Simulation summary

We ran r2SCAN, for its lowest face on tetragonal Cr3Mo4 (space group I4/mmm) and found that its γs is 2.48 J m⁻² and its workfunction ϕ is 3.91 eV.